DFT results

Task: estimate the DFT-r2SCAN result for interstitial H at the coincidence interface of Si-terminated NiSi2(111) with Ta-terminated WC-type TaN(0001) (one solute atom per 0.88 nm², matched at 7:12 surface cells, rotated by 10.9°, TaN strained by -1% and -1%) (remark: not checked against measurements; an idealized interface, with no sites tried inside the TaN; the host has moments that may be an artifact; the conductor would break within itself first).
Answer: bulk-to-free-surface segregation energy of an interstitial solute, bulk NiSi$_{2}$ to TaN fracture surface (negative ⇒ segregation favoured) -3.17 eV